Computed values

crystal & space group & functional & result \\
\hline
orthorhombic Ba$_{2}$GeP & Pnma, #62 & r²SCAN+rVV10 & degree of current spin polarization (negative when minority-spin dominated) 0.0 %; v$_{F}$ (rms) 3.17 10⁵ m/s; minimum plasma frequency over all directions 0.55 eV; ρλ product 58.4 10⁻¹⁶ Ω m²; (ρλ)_min (best transport axis) 28.3 10⁻¹⁶ Ω m²; ρλ along the worst axis 432.5 10⁻¹⁶ Ω m² \\
tetragonal CoNb$_{4}$P & P4/mcc, #124 & r²SCAN+rVV10 & degree of current spin polarization (negative when minority-spin dominated) 0.0 %; v$_{F}$ (rms) 2.10 10⁵ m/s; minimum plasma frequency over all directions 2.28 eV; ρλ product 20.2 10⁻¹⁶ Ω m²; (ρλ)_min (best transport axis) 17.8 10⁻¹⁶ Ω m²; ρλ along the worst axis 21.7 10⁻¹⁶ Ω m² \\
trigonal Nb$_{2}$BCl$_{2}$ & P$\bar{3}$m1, #164 & r²SCAN+rVV10 & degree of current spin polarization (negative when minority-spin dominated) 0.0 %; v$_{F}$ (rms) 6.01 10⁵ m/s; minimum plasma frequency over all directions 0.58 eV; ρλ product 21.2 10⁻¹⁶ Ω m²; (ρλ)_min (best transport axis) 14.3 10⁻¹⁶ Ω m²; ρλ along the worst axis 601.3 10⁻¹⁶ Ω m² \\
tetragonal ScYSe$_{4}$ & P4mm, #99 & r2SCAN & degree of current spin polarization (negative when minority-spin dominated) 0.0 %; minimum plasma frequency over all directions 0.27 eV; max. eigenvalue of the ω$_{p}$ tensor 6.59 eV; ρλ product 22.6 10⁻¹⁶ Ω m²; (ρλ)_min (best transport axis) 15.1 10⁻¹⁶ Ω m²; v$_{F}$ (rms) 13.03 10⁵ m/s \\
trigonal Nb$_{6}$CsSe$_{8}$ & P$\bar{3}$, #147 & r²SCAN+rVV10 & degree of current spin polarization (negative when minority-spin dominated) 0.0 %; v$_{F}$ (rms) 4.68 10⁵ m/s; minimum plasma frequency over all directions 0.35 eV; ρλ product 57.7 10⁻¹⁶ Ω m²; (ρλ)_min (best transport axis) 19.7 10⁻¹⁶ Ω m²; max. eigenvalue of the ω$_{p}$ tensor 3.43 eV \\
triclinic Ru$_{3}$Zr$_{10}$Sc$_{7}$ & P1, #1 & r2SCAN & degree of current spin polarization (negative when minority-spin dominated) 0.0 %; minimum plasma frequency over all directions 1.23 eV; max. eigenvalue of the ω$_{p}$ tensor 1.41 eV; ρλ product 36.0 10⁻¹⁶ Ω m²; (ρλ)_min (best transport axis) 32.4 10⁻¹⁶ Ω m²; ρλ along the worst axis 39.3 10⁻¹⁶ Ω m² \\
PtTe & R-3m & r2SCAN & degree of current spin polarization (negative when minority-spin dominated) 0.0 %; minimum plasma frequency over all directions 3.28 eV; max. eigenvalue of the ω$_{p}$ tensor 5.43 eV; ρλ product 14.3 10⁻¹⁶ Ω m²; (ρλ)_min (best transport axis) 11.4 10⁻¹⁶ Ω m²; ρλ along the worst axis 28.6 10⁻¹⁶ Ω m² \\
hexagonal Os$_{3}$CsO$_{9}$ & P6/mmm, #191 & r2SCAN & degree of current spin polarization (negative when minority-spin dominated) 0.0 %; minimum plasma frequency over all directions 4.24 eV; max. eigenvalue of the ω$_{p}$ tensor 6.00 eV; ρλ product 12.5 10⁻¹⁶ Ω m²; (ρλ)_min (best transport axis) 9.3 10⁻¹⁶ Ω m²; ρλ along the worst axis 15.1 10⁻¹⁶ Ω m² \\
orthorhombic Lu$_{3}$BC$_{3}$ & Cmcm, #63 & r²SCAN+rVV10 & degree of current spin polarization (negative when minority-spin dominated) 0.0 %; v$_{F}$ (rms) 4.78 10⁵ m/s; minimum plasma frequency over all directions 2.13 eV; ρλ product 51.0 10⁻¹⁶ Ω m²; (ρλ)_min (best transport axis) 48.7 10⁻¹⁶ Ω m²; ρλ along the worst axis 52.6 10⁻¹⁶ Ω m² \\
CsPd3PbSe2 & R-3m & r2SCAN & degree of current spin polarization (negative when minority-spin dominated) 39 %; minimum plasma frequency over all directions 0.35 eV; max. eigenvalue of the ω$_{p}$ tensor 1.77 eV; ρλ product 88.5 10⁻¹⁶ Ω m²; (ρλ)_min (best transport axis) 60.9 10⁻¹⁶ Ω m²; ρλ along the worst axis 954.1 10⁻¹⁶ Ω m² \\
cubic Pd$_{2}$LiSb & Fm$\bar{3}$m, #225 & r2SCAN & degree of current spin polarization (negative when minority-spin dominated) 0.0 %; minimum plasma frequency over all directions 6.96 eV; max. eigenvalue of the ω$_{p}$ tensor 6.96 eV; ρλ product 9.0 10⁻¹⁶ Ω m²; (ρλ)_min (best transport axis) 9.0 10⁻¹⁶ Ω m²; ρλ along the worst axis 9.0 10⁻¹⁶ Ω m² \\
trigonal Ta$_{2}$BSe$_{2}$ & P$\bar{3}$m1, #164 & r2SCAN & degree of current spin polarization (negative when minority-spin dominated) 0.0 %; minimum plasma frequency over all directions 0.94 eV; max. eigenvalue of the ω$_{p}$ tensor 4.68 eV; ρλ product 19.4 10⁻¹⁶ Ω m²; (ρλ)_min (best transport axis) 13.2 10⁻¹⁶ Ω m²; ρλ along the worst axis 310.2 10⁻¹⁶ Ω m² \\